Simulation summary

| Compound | Symmetry | System | measured | Theory | Remark | Result |
|---|---|---|---|---|---|---|
| TiCuN2 | Pnma | - | - | PET-OMat-S (machine-learned potential) | - | volume 11 Å³ per atom |
| Al2YLaO6 | Pmma | Pmma chemical order, 33% hetero-pairs | - | r²SCAN | - | volume 11 Å³ per atom |
| TiPtNiRu | F-43m | - | - | GGA-PBEsol | - | volume 14 Å³ per atom |
| SnPbS2 | Amm2 | - | - | rVV10 | - | electron effective mass 0.23 electron masses |
| Al4AgCoSc2 | Amm2 | - | - | GGA-PBEsol | - | volume 17 Å³ per atom |
| Mg2SO4 | P2/c | - | - | rev-vdW-DF2 | - | volume 15 Å³ per atom |
| NiGe (nickel germanide) | P2_13 | uniaxial strain ∥ [111]: +1% | - | OFR2 | doubtful: the average over energy may be far from the value at the Fermi level itself, and can even change the other way | density of states within about 0.2 eV of the Fermi level 0.415 states/eV per atom |
| ordered Ga2Si0.75Ge0.25O | C2 | (100) in-plane biaxial strain of +1.5% | - | optPBE-vdW | - | density of states within about 0.4 eV of the Fermi level 0.113 states/eV per atom |
| C22H12S4 | P-1 | at 4 GPa | - | SCC-DFTB+LJ (tight binding) | - | electron effective mass 2.85 electron masses |
| Sc2ZrPd | P4/mmm | - | - | MS0 | - | volume 21 Å³ per atom |
| HfSSe | C2/m | at 1.5 GPa | - | mBEEF | - | calculated smallest direct gap 1.017 eV |
| LaSeF (lanthanum fluoride selenide) | P6_3/mmc | (0001) in-plane biaxial strain of -1% | - | GGA-PBEsol | - | static dielectric constant 18 |
| ordered Si2.5Ge0.5C2 | Imm2 | uniaxial strain ∥ [100]: +1% | - | r²SCAN | - | longest distance from C to its first shell of neighbours 1.950 Å; mean transverse strain -0.160 % |
| VZrS2 | Pmma | in the unit cell of ZrTiS2 | - | PBEsol+DMFT | - | largest lasting moment of a d shell in the paramagnet 1.527 μB; largest instantaneous moment of a d shell 2.345 μB; mass enhancement of the quasiparticles 2.656 |
| ZrW3S7Te | P3m1 | (0001)-plane biaxial strain: +1.6%, cell clamped out of plane | - | rev-vdW-DF2 | - | density of states within about 0.4 eV of the Fermi level 0.176 states/eV per atom; energy relative to the unstrained cell 7.148 meV/atom; mean in-plane stress, positive in tension 3.634 GPa |
| AuCuKFrTe2 | P3m1 | - | - | BEEF-vdW | - | volume 36 Å³ per atom |
| TiO2 (titania) | P6_3/mmc | at 2 GPa | TiO2 (phase not stated) at ambient pressure: band gap 3.03 eV (0 K) | r2SCANh | - | calculated band gap 4.7 eV |
| Zn2Cu3Cd3Ba8 | P1 | - | - | r²SCAN | - | density 5.026 g/cm³; mean distance to the nearest neighbour 2.957 Å; lattice constant a 6.979 Å; lattice constant b 6.996 Å; lattice constant c 12.78 Å; mean distance from the Cd site to its first shell of neighbours 2.793 Å |
| NbHfSrKO6 | F-43m | - | - | SOGGA11 | - | volume 14 Å³ per atom |
| ordered Cd0.875Zn0.125S0.75Se0.25 | P3m1 | - | - | GGA-PBEsol | - | calculated smallest direct gap 0.713 eV |
| BaTiP2 | R-3m | - | - | WC | - | density of states within about 0.2 eV of the Fermi level 0.284 states/eV per atom; mean Fermi velocity 4.807 10⁵ m/s |
| wolframite-type nickel molybdate | P2/c | uniaxial strain ∥ [010]: +1.6% | - | HSE | - | lattice constant a 4.579 Å; lattice constant b 5.777 Å; lattice constant c 4.839 Å; density 5.674 g/cm³; mean distance to the nearest neighbour 1.849 Å; shortest distance from Ni to its first shell of neighbours 2.040 Å |
| BaTiSe3 | P63/mmc | - | - | LDA | doubtful: it includes the strain energy of another functional's geometry | formation energy -1.5 eV per atom |
| PbNiLuLi | F-43m | (001) in-plane biaxial strain of +0.5% | - | rev-vdW-DF2 | doubtful: the gap is so narrow that the bands may be inverted | electron effective mass 0.65 electron masses |